Simulation summary

r2SCAN+rVV10 gives MgCdPb2O4 in I4mm an electron effective mass of 0.38 m_e.

GLLB-SC gives Ga6TeSe5 in Cm an electron effective mass of 0.15 m_e.

DFT (PBEsol) gives ordered Mg0.25Cd0.25Zn0.5O in Pm, No. 6 an electron effective mass of 0.17 m_e.

r2SCAN+rVV10 gives As4S3Se3 in Cm an electron effective mass of 0.27 m_e.